DFT results

TlIn(CO3)2 in C2/c / DFT-r2SCAN / second-order elastic constant C46: 6.3 GPa
Ca2Ag3Sn in Fmmm / DFT-r2SCAN / interband part of Im ε(ω) at a photon energy of 3 eV: 4.8 / interband part of Im ε(ω) at a photon energy of 5 eV: 4.5
In3NpCl7 in Cm / r2SCAN+U / atomic volume: 31.3 Å^3/atom
AlTi2VO6 in P1, #1 / r2SCAN+U / energy separation to the next valence band of the same spin: 0.30 eV
Y4BiSeS2 in P2/m, #10 / DFT-r2SCAN / 4d-projected local density of states at the Fermi level per eV per yttrium atom: 0.56 / 6s-projected local density of states at the Fermi level per eV per bismuth atom: 0.004 / 6p-projected local density of states at the Fermi level per eV per bismuth atom: 0.15 / 4p-projected local density of states at the Fermi level per eV per selenium atom: 0.061 / 3p-projected local density of states at the Fermi level per eV per sulfur atom: 0.045
Sm3DyO6 in R-3 / DFT-r2SCAN / in-plane (ab) hole effective mass: 4.5 m_0 / c-axis hole effective mass: 17 m_0
SrCu4SbP2 in P4/mmm, #123, 121Sb Mössbauer parameters / DFT-r2SCAN / Sb isomer shift δ (vs. InSb): 0.51 mm/s / Sb quadrupole coupling constant: 3.26 mm/s / electric field gradient Vzz at Sb: -7.44 ×10²¹ V/m² / (Vxx − Vyy)/Vzz at the Sb site: 0.00
CaMnIrP2 in I-4m2 / DFT-r2SCAN / D(EF): 0.30 per eV per atom
Co8MnS8 in Fm-3m, #225 / DFT-r2SCAN / D(EF): 0.49 per eV per atom
Suzuki-type Li6VCl8 / r2SCAN+U / mean V spin magnetic moment including the spin polarization it induces: 3 μ_B
Sc4RhGa12 in Im-3m, #229 / DFT-r2SCAN / C_abs/V of a small sphere in water (400–700 nm): 13 μm²/μm³ / C_abs/V of a small sphere in water (700–1350 nm): 3.9 μm²/μm³
MgPb2As2 in Cmc21, #36 / DFT-HSE06 / theoretical bandgap: 0.34 eV
MnIO2 in R-3m, #166 / r2SCAN+U / interband part of Im ε(ω) at a photon energy of 0.5 eV: 14 / interband part of Im ε(ω) at a photon energy of 0.75 eV: 18 / interband part of Im ε(ω) at a photon energy of 1 eV: 20 / interband part of Im ε(ω) at a photon energy of 1.25 eV: 13 / interband part of Im ε(ω) at a photon energy of 1.5 eV: 9.5 / interband part of Im ε(ω) at a photon energy of 2 eV: 1.6
MgSO3 in Pnma / DFT-r2SCAN / theoretical bandgap: 5.53 eV
tin(II) phosphate (Sn3(PO4)2) in P21/c, #14 / r2SCAN+SOC / r2SCAN Eg w/ SOC: 3.74 eV
PbH3SBr3 in Cm, #8 / r2SCAN+rVV10 / average volume of lead atoms by Bader partitioning: 25.5 Å3 / average volume of hydrogen atoms by Bader partitioning: 5.0 Å3 / average volume of sulfur atoms by Bader partitioning: 23.5 Å3 / average volume of bromine atoms by Bader partitioning: 39.8 Å3
Eu3Po(SO4)4 in Pm / DFT-r2SCAN / atomic volume: 14.7 Å^3/atom
UNI in P4/nmm, #129 / r2SCAN+rVV10 / lightness in the CIE L*a*b* color space: 51 / CIE a*: 7 / b* coordinate in CIELAB colour space: -7 / CIELAB chroma: 10
Ag2MnGeTe4 in I-42m, #121 / DFT-HSE06 / theoretical bandgap: 0.76 eV
ScFeAl4 in Pmma, #51 / DFT-r2SCAN / atomic volume: 16.1 Å^3/atom
Tl2CuPdF6 in I4/mmm / DFT-r2SCAN / atomic volume: 14.9 Å^3/atom
Ca4ScNb3N8 in R-3m, #166 / DFT-r2SCAN / formation energy per atom: -1.49 eV per atom
BaAuSn2 in Cmcm / DFT-r2SCAN / wavelength of the reflectance dip: 620 nm / dip reflectivity R_dip: 47 %
Fe4B6O12S in Cm / r2SCAN+U shifted to the HSE06 gap / direct-transition absorption onset at α = 10 × 10⁴ cm⁻¹: 5.03 eV / absorption coefficient at 589 nm from direct transitions: 0.00 per μm / ideal solar cell efficiency for a 0.5 μm thick absorber with direct absorption only: 0.8 %
Sc3Ni8In in R3m, #160 / DFT-r2SCAN / second-order elastic constant C11: 257 GPa / second-order elastic constant C12: 117 GPa / second-order elastic constant C13: 103 GPa / second-order elastic constant C33: 266 GPa / second-order elastic constant C44: 60.3 GPa / second-order elastic constant C14: -16.3 GPa
TiCo5Ga4 in P4/mmm, #123 / DFT-r2SCAN / average volume of titanium atoms by Bader partitioning: 9.0 Å3 / average volume of cobalt atoms by Bader partitioning: 12.7 Å3 / average volume of gallium atoms by Bader partitioning: 11.9 Å3
C16H11F3O in P-1, #2 / r2SCAN+rVV10 / 2p orbital population per F atom (occupied states): 5.2 / VBM-referenced center of mass of the occupied F 2p partial DOS: -6.43 eV
Sc6AuC4 in Cmcm, #63 / DFT-r2SCAN / formation energy per atom: -0.61 eV per atom
IrZnIn2 in P63/mmc, #194 / DFT-r2SCAN / lightness in the CIE L*a*b* color space: 75 / CIE a*: -5 / b* coordinate in CIELAB colour space: 1 / CIELAB chroma: 5
Nb2PtAu in I4/mmm, #139 / DFT-r2SCAN / average volume of niobium atoms by Bader partitioning: 13.9 Å3 / average volume of platinum atoms by Bader partitioning: 19.8 Å3 / average volume of gold atoms by Bader partitioning: 19.2 Å3
Sc5PdAg4 in P4/mmm, #123 / DFT-r2SCAN / width of the hyperbolic region: 0.00 eV / mean interband ε″ (800–2500 nm): 14
CaPb2SnCl8 in P2/m / r2SCAN+rVV10 / formation energy per atom: -1.68 eV per atom